Simulation summary

Na$_5$AgS$_3$ (C2/c, monoclinic) was studied in DFT-r2SCAN, where its splitting of the top two valence bands equals 0.00 eV.